First-principles data

Within r²SCANh, TlLaOS2 (P4/nmm) is found to have a magnetic moment per atom of 0.0 μB/atom.